{"compound": "Mo(110) surface with a 1/2 ML (2×1) oxygen overlayer in threefold sites", "system": "surface O atom (bonded to 3 Mo, and to Ti of the adsorbate; 0.1 Å above the adsorbate-free surface's top heavy atom; one of 2 alike) beside reacted Ti(OiPr)4 (split into C9H21O3Ti (on Mo and O) and C3H7O (on Mo)), coverage = 0.55/nm2", "method": "r2SCAN+rVV10", "remark": "other products may be lower", "shortest O–Mo bond length [angstrom]": 2.02, "longest O–Mo bond length [angstrom]": 2.20, "interatomic distance of the O-Ti bond (substrate to adsorbate) [angstrom]": 2.07}